DFT results

Within PET-OMat-S+D3(BJ) (machine-learned potential), monoclinic YAlCl6 (C2) is found to have a Voigt–Reuss–Hill shear modulus of 8.08 GPa, an E_Hill of 20.85 GPa and an isotropic Poisson ratio (VRH) of 0.289.